{"compound": "trigonal BaInGeH", "space_group": "P3m1", "method": "WC", "remark": "doubtful: the gap is so narrow that the bands may be inverted", "m_h* (harmonic average over directions) [m0]": 0.154}